Computed values

Fm-3m MgO(100) on I-4 InPS4(100) | r2SCAN+rVV10 | work of separation 0.196 J/m² | shortest distance across 2.92 Å | interface dipole 0.0446 eV
P4/mmm NbRu(110) on Fm-3m Cu(111) | r2SCAN+rVV10 | work of separation 3.87 J/m² | shortest distance across 2.53 Å | contact potential -0.420 eV
cubic Lu₂O₃(100)/monoclinic TaON(100) interface | r2SCAN+rVV10 | work of separation 1.78 J/m² | shortest distance across 1.83 Å | interface dipole -0.184 eV
cubic BeSe(110)/hexagonal MoSe₂(0001) interface | r2SCAN+rVV10 | work of separation 0.233 J/m² | shortest distance across 3.56 Å | interface dipole -0.0706 eV
orthorhombic Te₂SO₇(010)/cubic SrSe(100) interface | r2SCAN+rVV10 | work of separation 0.230 J/m² | shortest distance across 2.59 Å | interface dipole 0.0110 eV
cubic LuPd(100)/bcc Ra(100) interface | r2SCAN+rVV10 | work of separation 1.46 J/m² | shortest distance across 2.96 Å | contact potential 2.17 eV
CsCl-type TmTl(111)/trigonal MgBr₂(0001) interface | r2SCAN+rVV10 (remark: this method failed a lab check: work of separation) | work of separation 0.295 J/m²
Pm-3m PrCd(111) on P63/mmc MoS2(0001) | r2SCAN+rVV10 (remark: this method failed a lab check: work of separation) | work of separation 1.19 J/m²
fcc Pb(100)/tetragonal SmSF(001) interface | r2SCAN+rVV10 (remark: this method failed a lab check: work of separation) | work of separation 0.455 J/m²
fcc Pt(110)/hexagonal Zr₅Ge₃(101̄0) interface | r2SCAN+rVV10 | work of separation 5.50 J/m² | shortest distance across 2.45 Å | contact potential 1.84 eV
hexagonal MoSe₂(0001)/trigonal MgAl₂C₂(0001) interface, coincidence cell 2 | r2SCAN+rVV10 | work of separation 0.459 J/m² | shortest distance across 2.94 Å | interface dipole 0.483 eV
hexagonal BN(0001)/orthorhombic SrCO₃(100) interface | r2SCAN+rVV10 | work of separation 0.349 J/m² | shortest distance across 2.74 Å | interface dipole -0.0990 eV
orthorhombic ScGe(010)/orthorhombic Ir₃Si₄(100) interface | r2SCAN+rVV10 | work of separation 2.66 J/m² | shortest distance across 2.43 Å | contact potential -2.05 eV
fcc Ag(111)/monoclinic TaAs₂(101̄) interface | r2SCAN+rVV10 | work of separation 1.38 J/m² | shortest distance across 2.51 Å | contact potential -0.593 eV
bcc Ta(100)/orthorhombic Bi₂TeO₆(010) interface | r2SCAN+rVV10 (remark: this method failed a lab check: work of separation) | work of separation 5.03 J/m²
tetragonal Ta₂Si(101)/tetragonal ZrAl₃(001) interface | r2SCAN+rVV10 | work of separation 3.44 J/m² | shortest distance across 2.58 Å | contact potential -0.222 eV
Fm-3m VN(100) on F-43m ZrCoBi(100) | r2SCAN+rVV10 (remark: this method failed a lab check: work of separation) | work of separation 2.00 J/m²
tetragonal CaHCl(001)/TiO₂(112) (I4₁/amd) interface | r2SCAN+rVV10 | work of separation 0.745 J/m² | shortest distance across 2.44 Å | interface dipole -0.264 eV
I-42d CuGaSe2(110) on Fd-3m La2Hf2O7(110) | r2SCAN+rVV10 | work of separation 0.698 J/m² | shortest distance across 1.86 Å | interface dipole 1.49 eV
Fm-3m CoO(100) on Pm-3m BaSnO3(100) | r2SCAN+rVV10 | work of separation 2.36 J/m² | shortest distance across 2.10 Å | interface dipole -0.00737 eV
I41/amd Sn(101) on Cmcm CrB(010), fit 2 | r2SCAN+rVV10 | work of separation 3.07 J/m² | shortest distance across 2.59 Å | contact potential 0.200 eV
cubic ZrO₂(111)/hexagonal WS₂(0001) interface | r2SCAN+rVV10 | work of separation 0.359 J/m² | shortest distance across 3.06 Å | interface dipole 0.0736 eV
P63/mmc Zr(10-10) on P63/mmc InSe(0001) | r2SCAN+rVV10 (remark: this method failed a lab check: work of separation) | work of separation 2.51 J/m²
rock-salt NdTe(100)/ferroelectric orthorhombic ZrO₂(100) interface | r2SCAN+rVV10 (remark: this method failed a lab check: work of separation) | work of separation 1.10 J/m²